Q: What does r²SCAN give for an O atom (bonded to 1 In, 1 Ga and 2 Zn; 3.43 Å from the defect) at an O vacancy holding one H (charge +1; as H on metal; the missing O was bonded to 1 In and 3 Zn; nearest metals Zn at 1.9 Å, Zn at 1.9 Å, Zn at 2.3 Å, In at 2.4 Å and Ga at 3.6 Å) in melt-quenched amorphous InGaZnO4 (quench rate 270 K/ps) (remark: such values missed their lab check; a learned potential made the glass)?
A: The ¹⁷O NMR quadrupolar coupling parameter C_Q is -3.03 MHz and the asymmetry parameter of the nuclear quadrupole interaction is 0.43.